Computed values

HSE06 predicts that the (C(O) + F(O)) complex in bixbyite indium oxide (space group Ia-3) (lowest-energy structure taken separately for each charge) (remark: the pair may not be bound; not checked against measurements) has a change in charged-state formation energy at E_F = VBM, q = +3, hydrostatic ΔV/V = -1.5% of 252 meV, a change in charged-state formation energy at E_F = VBM, q = +3, hydrostatic ΔV/V = +1.5% of -261 meV, a ΔE_f at -2% biaxial strain in the (001) plane, lowest-energy defect orientation, q = +3, E_F = E_VBM of 193 meV, a ΔE_f at +2% biaxial strain in the (001) plane, lowest-energy defect orientation, q = +3, E_F = E_VBM of -464 meV, an E_form(ε = -1%) − E_form(ε = 0), uniaxial σ ∥ [110], q = +3, E_F = E_V, lowest-energy orientation of -16 meV and an E_form(ε = +1%) − E_form(ε = 0), uniaxial σ ∥ [110], q = +3, E_F = E_V, lowest-energy orientation of -79 meV.